Calculated properties

Calculations on Mg6Ge9N16 (space group P1) (ion: Cu, by: interstitial, directions: 1) with a search for hops corrected in HSE06 (with a learned potential, which alone relaxed some or all structures) yield a lowest barrier to long-range interstitial Cu migration with the HSE06 hybrid functional of 4.65 eV.
Calculations on monoclinic La2CoMnO6 (ion: Cu, by: interstitial, directions: 1) with HSE06 (on a learned potential's structures, which DFT didn't relax again where its forces were small, with any size correction from that potential's own relaxations, and in HSE06's lattice) yield a lowest barrier to long-range interstitial Cu migration with the HSE06 hybrid functional of 0.65 eV.
Calculations on Be4B6O13 (space group P3) with HSE06 (on a learned potential's structures, which DFT didn't relax again where its forces were small, with any size correction from that potential's own relaxations, and in HSE06's lattice) (remark: here with no correction for the supercell's size) yield a lowest barrier to long-range interstitial Cu migration with the HSE06 hybrid functional of 1.43 eV.
Calculations on Si35C37 (space group P-4m2) (ion: Cu, by: interstitial, directions: 1) with HSE06 (on a learned potential's structures, which DFT didn't relax again where its forces were small, with any size correction from that potential's own relaxations, and in HSE06's lattice) (remark: here with no correction for the supercell's size) yield a lowest barrier to long-range interstitial Cu migration with the HSE06 hybrid functional of 2.19 eV.
With HSE06 (on a learned potential's structures, which DFT didn't relax again where its forces were small, with any size correction from that potential's own relaxations, and in HSE06's lattice), we obtain for Tb2SiO5 (space group P21/c) (ion: Cu, by: interstitial, directions: 1) a lowest barrier to long-range interstitial Cu migration with the HSE06 hybrid functional of 0.74 eV.
With a search for hops corrected in HSE06 (with a learned potential, which alone relaxed some or all structures), we obtain for BiCrO3 (space group R3c) (ion: Cu, by: interstitial, directions: 1) a lowest barrier to long-range interstitial Cu migration with the HSE06 hybrid functional of 1.29 eV.
Calculations on ZnZr(BO3)2 (space group R-3) (ion: Cu, by: interstitial, directions: 1) with HSE06 (on a learned potential's structures, which DFT didn't relax again where its forces were small, with any size correction from that potential's own relaxations, and in HSE06's lattice) yield a lowest barrier to long-range interstitial Cu migration with the HSE06 hybrid functional of 0.85 eV.
With a search for hops corrected in HSE06 (with a learned potential, which alone relaxed some or all structures), we obtain for foordite SnNb2O6 a lowest barrier to long-range interstitial Cu migration with the HSE06 hybrid functional of 0.34 eV.